Calculated properties

formula  symmetry  case  method  result
Al2PN  R3m  -  PET-OMAD-S (machine-learned potential)  C44 52.73 GPa; Poisson's ratio (Hill) 0.284; hardness (Vickers, empirical estimate) 8.729 GPa; aggregate compressional wave velocity VP 8.355 km s⁻¹; transverse wave speed cT in a polycrystalline solid 4.587 km s⁻¹; elastic-constant Debye temperature TD 618.0 K
rhombohedral Sb  R-3m  at 0.5 GPa  PBEsol  free-carrier plasma energy in the ab plane 2.833 eV; Drude plasma energy ħω_p along the c axis 1.911 eV